TiTa2WN4 [P3m1] was studied in r2SCAN, where its volume equals 10.4 Å³ per atom.
Within r2SCAN+D3(BJ), Ir_{Ru} in B20 RuGe (site fraction 1/16) is found to have a substitution energy of 0.31 eV.
Within r2SCAN, H_{i}[0] in InGa3AsSb3 [R3m, No. 160] (32-atom cell, chemical potentials of the pure elements) is found to have a defect formation energy of 1.15 eV.
Within PBEsol, Au_{P} (site 4 of 5) in beryllium diphosphide [C2/c, No. 15] (site fraction 1/32) is found to have a theoretical widest gap near the Fermi level of 0.497 eV and a theoretical gap between filled and empty levels of 0.497 eV.
Within rVV10, In2SSe2 [C2/m, No. 12] is found to have a shear modulus (Hill average) of 12.62 GPa, a Young's modulus (Hill average) of 30.88 GPa and a Poisson's ratio (Hill average) of 0.224.
Pb_{Ag} in potassium silver selenide KAgSe [P4/nmm, No. 129] (site fraction 1/8) was studied in PBEsol, where its substitution energy equals 1.09 eV.
A (001) slab of intermetallic CoCu8 [I4/mmm, No. 139] (7.1 Å thick layer) was studied in HSE06, where its theoretical band gap equals 0.00 eV.
C_{B}[0] in V5B2C [I4/mcm, No. 140] (32-atom simulation cell) was studied in r2SCAN, where its mean outward shift of the defect site's first shell of neighbours equals -0.021 Å and its largest shift of a host atom equals 0.021 Å.
A neutral Zn-on-Ga antisite in Sc4RhZnGa2 [R-3m] (32-atom cell) was studied in HSE03, where its density of states within about 0.4 eV of the Fermi level equals 0.421 states/eV per atom.
intermetallic Re2WNi12 [I4/m, No. 87] was studied in PBEsol, where its transverse speed of sound in a polycrystal equals 3.135 km/s and its elastic Debye temperature equals 467.0 K.
A (001) slab of ullmannite-type IrSbS (12.1 Å thick layer) was studied in r2SCAN+rVV10, where its theoretical smallest direct gap equals 0.663 eV.
A (311) slab of intermetallic VMo [Fd-3m, No. 227] (11.0 Å thick layer) was studied in r2SCAN, where its density of states within about 0.2 eV of the Fermi level equals 0.869 states/eV per atom.
Within N12-SX, a (10-10) slab of indium aluminum arsenide In5AlAs6 [P31m, No. 157] (6.4 Å thick layer) is found to have an ionization potential of 5.43 eV.
SrRh2SiGe [P4/nmm, No. 129] was studied in r2SCAN+SOC (remark: doubtful), where its density of states within about 0.2 eV of the Fermi level equals 0.512 states/eV per atom.
The (11-20) surface of CoPt2Ni4 [R3m] (6.5 Å film) was studied in r2SCAN, where its work function equals 4.65 eV.
Within PBEsol, the lithium cadmium gallium sulfide LiCd2GaS4 [I-42m, No. 121] is found to have a static permittivity of 8.8.
Mg3BeGe4P8 [C2, No. 5] was studied in HSE06, where its median energy of the optical transitions equals 5.417 eV and its energy of mixing from MgGeP2 and BeGeP2 in the I-42d structure equals 42.07 meV/atom.
Within r2SCAN, a (100) slab of intermetallic CaPt2Ga2 [I4/mmm, No. 139] (4.1 Å thick layer) is found to have a mean distance to the nearest neighbour of 2.573 Å, a distance between the film's outermost nuclei of 2.115 Å and a shortest distance between two atoms of 2.477 Å.
V_{Na}[0] in sodium lithium barium hydride NaLiBa2H6 [P4/mmm, No. 123] (40-atom cell, chemical potentials of the pure elements) was studied in HSE06 (remark: doubtful: it includes the strain energy of another functional's geometry), where its defect formation energy equals 3.35 eV.
lanthanum niobate [I4_1/a, No. 88] was studied in PBEsol, where its lattice constant a equals 5.370 Å and its lattice constant c equals 11.50 Å.
Within r2SCAN, O_{N} in titanium gallium nitride Ti7GaN2 [Fm-3m, No. 225] (site fraction 1/8) is found to have a lattice constant a of 8.252 Å, a mean distance from the doped site to its 6 nearest neighbours of 2.074 Å and a change in volume per atom of -0.114 %.
the gold cobalt sulfide AuCoS2 [P2/c, No. 13] was studied in r2SCAN, where its lattice constant a equals 6.783 Å, its lattice constant b equals 3.361 Å and its lattice constant c equals 5.880 Å.
A (110) slab of intermetallic Pd3AuZn4 [P4/mmm, No. 123] (4.1 Å thick layer) was studied in vdW-DF2 (remark: doubtful), where its density of states within about 0.2 eV of the Fermi level equals 0.314 states/eV per atom.
the tantalum tungsten silicide Ta2WSi2 [P4/mbm, No. 127] was studied in MACE-MPA-0 (machine-learned potential), where its lowest optical phonon at the zone centre (negative if imaginary) equals 90.39 cm⁻¹.